Crystal, Symmetry, Case, Method, Remark, Result
clean Ta-terminated θ-TaN(0001), -, "ordered monolayer of the carboxylic acid C7H6O2 (R-COOH → RCOO* + ½ H2, R = phenyl), grafting density 3.36 molecules/nm², 1 per simulation cell", optB88-vdW on rev-vdW-DF2 geometries, not checked against measurements; noisy by about 0.05 eV, work function Φ of the uncoated substrate 5.26 eV
"hydroxylated α-cristobalite SiO₂(101) (4.9 OH/nm², single silanols)", -, "etch step (*O)ZrF3 + HCl(g) → *OH + ZrClF3(g) (HCl breaking the last Zr-O back bond; once the site has reacted with 2 HF; Zr in place of the reacting Si atom; the site also has a dative bond to *OH), periodic slab with a lateral area of 1.63 nm²", r²SCAN+rVV10, -, "outward surface dipole change per cell from before to after the step, with any gas-phase product removed 0.45 e Å"
amorphous In-Ga-Zn-O (In:Ga:Zn = 5:1:6), -, "Zn atom (bonded to 3 O and 1 H; to 4 O without the defect; 1.75 Å from the defect) at an O vacancy holding one H (charge +1; as H on metal; the missing O was bonded to 4 Zn; nearest metals Zn at 1.9 Å, Zn at 1.9 Å, Zn at 1.9 Å, Zn at 2.2 Å and Ga at 3.4 Å)", LAK on r²SCAN geometries, such values missed their lab check; a learned potential made the glass, ⁶⁷Zn quadrupole coupling C_Q (eQV_zz/h) -21.2 MHz
TiO₂, I4₁/amd, "cleavage fracture on (101) planes, anatase-type lattice, both cleavage surfaces ending in O, separated where the atomic layers are 1.18 Å apart", DFT (r2SCAN), -, decohesion stress at 1.05 Å opening without atomic relaxation 12.5 GPa; decohesion stress at 1.4 Å opening without atomic relaxation 7.24 GPa; decohesion stress at 1.9 Å opening without atomic relaxation 3.29 GPa; decohesion stress at 2.6 Å opening without atomic relaxation 1.13 GPa; decohesion stress at 3.6 Å opening without atomic relaxation 0.23 GPa
3C-SiC, -, "interstitial vanadium diffusion, path: the lowest for long-range travel, charge +2", DFT (r2SCAN), a change of spin could lower the barrier; not checked against measurements, diffusion energy barrier 2.85 eV
amorphous In-Ga-Zn-O (In:Ga:Zn = 1:2:1), -, "In atom (neighbours O at 2.09, 2.15, 2.21 and 2.32 Å; nearest metal Zn at 2.86 Å; 1.78 Å from the defect) with the most spin in its sphere at an O vacancy with one H 3.4 Å away (charge 0; as H on metal; the missing O was bonded to 1 In, 2 Ga and 1 Zn; the metals nearest to the vacant site are In at 1.8 Å, Zn at 2.0 Å, Ga at 2.5 Å, Ga at 3.2 Å and Ga at 3.3 Å)", DFT (r2SCAN), a learned potential made the glass; this form is never the stable one in HSE06, spin-up minus spin-down s-electron count in the atomic PAW sphere 0.161 electrons; p-orbital spin population in the atom's PAW sphere 0.106 electrons; d-projected spin population within the atomic PAW sphere 0.001 electrons
gaseous Li(OAc), -, name: (acetato)lithium, binary-encounter-Bethe (BEB) theory on G0W0 levels//ωB97X-D3(BJ), not checked against measurements, peak position of the electron-impact ionization cross section 82 eV
amorphous In-Ga-Zn-O (In:Ga:Zn = 2:3:1), -, "Zn atom (neighbours O at 1.91, 1.97, 2.01 and 2.05 Å; nearest metal Ga at 2.85 Å; 1.71 Å from the defect) at an O vacancy (charge +2; the missing O was bonded to 1 In, 1 Ga and 1 Zn; nearest metals Zn at 1.7 Å, Ga at 1.9 Å, In at 2.3 Å, Ga at 3.5 Å and Ga at 3.8 Å)", LAK ΔSCF on r²SCAN geometries, "not checked against measurements; a learned potential made the glass; without the cell's charged background, about 0.2 eV higher per unit of positive charge", ΔE_B(Zn 2p) with respect to the pristine-film Zn average 0.55 eV
HNEt2 adsorbed on bare monoclinic HfO2(-111), -, "coverage 0.76 per nm², intact", r²SCAN+rVV10, -, adsorption energy (negative if bound) -1.67 eV
rutile SnO₂, P4₂/mnm, "Bi incorporated on the Sn sublattice (Bi_{Sn}), charge 0, spin 1/2, about D2h symmetry, nucleus: Sn with 6 O at 2.04 to 2.07 Å, 3.76 Å from the atom with the most spin, mean of 4 alike", PBEsol on HSE06 geometries, -, Voronoi spin population of the atom 0.004 electrons
"(101̄0) facet of wurtzite-structure ZnO, bare before replacement of O by 2 Cl at 1.5 nm⁻²", -, "recoil ejection of ZnCl from the surface, E_kick = 6.541 eV away from the surface along its normal, on ZnCl as a whole incl. bridging ligands, single run, 2 Zn-O, 1 Zn-Cl and 2 Cl-Zn anchoring bonds, Zn 2.85 Å below the topmost atom, 1.34 nm² cell, 0 K, fragment tracked as kicked atoms with attached ligands, dissociated ones removed", r²SCAN molecular dynamics, -, KE_⊥ of the departing fragment at 15.69 fs 5.46 eV; KE_⊥ of the departing fragment at 33.17 fs 3.95 eV; KE_⊥ of the departing fragment at 51.17 fs 3.11 eV; KE_⊥ of the departing fragment at 72.17 fs 2.32 eV; KE_⊥ of the departing fragment at 99.17 fs 1.54 eV; KE_⊥ of the departing fragment at 129.17 fs 1.28 eV
diffusion of the pair of substitutional Al and a vacancy on Si sites along the (113) twin boundary in C54 TiSi2, -, with a the shortest axis and c the longest, DFT (PBEsol), not checked against measurements; may depend on the cell's width, "migration barrier along [11̄0] 1.46 eV; E_m in the plane, perpendicular to [11̄0] 2.46 eV; migration barrier along the easiest direction, referenced to bulk 0.66 eV; migration barrier in the easiest direction minus the bulk's, plus the segregation energy -1.95 eV"
adsorbed Al monomer on Ru(0001) stretched biaxially by 1.5%, -, -, DFT (PBEsol), not checked against measurements, adatom migration barrier for hopping in the most favourable direction 0.204 eV
the aqueous cleavage of the Si-O bond of Si(OH)F2-OH by two HF, -, "3 further explicit waters, etchant at 1 mol/L, its parts already together, associative path", DLPNO-CCSD(T)/CBS//B3LYP-D4 plus ωB97M-V/SMD solvation, this method missed its lab check; the change with temperature is unreliable, log10 of the reaction rate per bond in 1/s from the Eyring equation at 80 °C with the preassociated etchant complex at 1 M 3.9
"GaN(10-10), with one NH2 on each top Ga and one H on each top N", -, "C atom (in C5H7O2, which has no bond to the surface; bonded to H and 2 C) of reacted acetylacetone (enol) (split into C5H7O2 (with no bond to the surface) and H (on N)), coverage 1.01 per nm²", PBEsol ΔSCF on r²SCAN+rVV10 geometries, not checked against measurements; other products may be lower, C 1s binding energy shift relative to C bonded to H and 2 C in gas-phase acetylacetone -2.11 eV
La at an Ta site in a-Ta₅₀N₃₂O₁₈, -, "sample mean, one value per site", PBEsol on r²SCAN geometries, not checked against measurements; a learned potential made the glass; some hops differ from the host atom's; only 2 sites gave a value; sites were chosen for an easy hop of the host's atom, binding energy to a neighboring Ta vacancy (positive = attractive) 1.25 eV; activation energy offset from tantalum self-diffusion by vacancy hopping (migration energy difference minus vacancy binding energy) -2.22 eV
baddeleyite (ZrO₂), -, "Si incorporated on the Zr sublattice (Si_{Zr}), charge state 0, optimized geometry with off-center Si, 1E20 defects/cc, directional average", HSE06 (partly with r²SCAN force constants) + T-matrix and Boltzmann transport, the same calculation in r2SCAN missed its lab check; the host's anharmonic force constants fit less well than usual, lattice thermal conductivity at 300 K with defect scattering from the mass difference only 10.3 W/m·K; lattice thermal conductivity at 300 K with defect scattering from force-constant changes only 8.25 W/m·K
wurtzite AlN, P63mc, "Ga on Al's site next to interstitial N, charge -3, C1 but nearly Cs symmetry", HSE06 at r²SCAN's lattice, -, shortest N–Al bond length at the defect 1.785 Å
rock-salt PbSe, -, interstitial Au atom (Auᵢ), DD-RSH-CAM, -, "closest gold–selenium distance, charge state +1 2.43 Å"
V_As–2F complex near the Al₂O₃/Ga-terminated GaAs(001) interface, -, "1.7 Å deep in GaAs, from interface 1 at its cation-terminated top (001) face bordering Al₂O₃", hybrid DFT (HSE06), one site in one model; this method missed its lab check, "A_iso(69Ga) of the atom with the highest spin population, q = 0 2287.8 MHz"
non-centrosymmetric orthorhombic Pca21 HfO₂ co-substituted with N on 1.56% of the anion positions and H on 1.56% of the anion positions, -, "stress-free conditions, Hf₃₂O₆₂NH computational cell, 32 formula units reversing polarization by the lowest-barrier unconstrained path located", HSE06 on r²SCAN+rVV10 geometries, not checked against measurements, barrier height for polarization switching 64.4 meV per formula unit
bare Rh(111), -, "ordered monolayer of the carboxylic acid C7HF5O2 (R-COOH → RCOO* + ½ H2, R = pentafluorophenyl), 4.02 molecules per nm², 2 per cell", rev-vdW-DF2, this kind of calculation missed its lab check; such changes were mostly too negative, work-function modification Δϕ due to the coating 0.09 eV
HfN, Fm3̄m, "Pd diffusing by the vacancy mechanism, substituting for N, as a complex with a vacant N site", PBEsol on r²SCAN geometries, not checked against measurements, binding energy of the solute–vacancy pair (positive values mean binding) 0.05 eV
amorphous In-Ga-Zn-O (In:Ga:Zn = 1:1:2), -, "O atom (of a hydroxyl; neighbours Ga at 1.85 Å (which has 4 O), Zn at 1.97 Å (4 O); H at 0.996 Å; 1.0 Å from the defect) at interstitial H (charge -1; as a hydroxyl; nearest metals Ga at 2.3 Å, Zn at 2.5 Å, Ga at 2.5 Å, Ga at 2.8 Å and Zn at 3.0 Å)", HSE06 on r²SCAN geometries, "such values missed their lab check; a learned potential made the glass; metals trap two of the electrons, and in HSE06 such forms are almost never as stable as charge +1; includes a lasting rearrangement of the glass", nuclear quadrupole coupling constant C_Q of ¹⁷O 6.01 MHz; quadrupolar asymmetry 0.50